tetragonal CaV2Ga4 (I4/mmm) | HSE06 | density of states within about 0.4 eV of the Fermi energy 0.368 states/eV per atom
monoclinic Zr2TiSe3Te3 (Cm), nanosheet, 1 layer | HSE06+D3(BJ) (remark: doubtful: it includes the strain energy of another functional's geometry) | formation enthalpy -1.01 eV per atom
ScHfCu, (100) film, about 8 Å thick, with Au for the outermost Cu | PBEsol (remark: doubtful) | net spin moment 0.09 Bohr magnetons per atom
monoclinic Cs2SnHg2Te4 (100) surface (C2/m), 8.1 Å film | HSE06 | theoretical direct gap Eg,dir 2.071 eV